Calculated properties

The (100) surface of GaAl2N3 (C2/m) (12.3 Å film) was studied in HSE06 hybrid DFT, where its mean NN distance equals 2.020 Å, its film thickness measured between the outermost atomic centers equals 10.25 Å and its shortest interatomic distance equals 1.977 Å.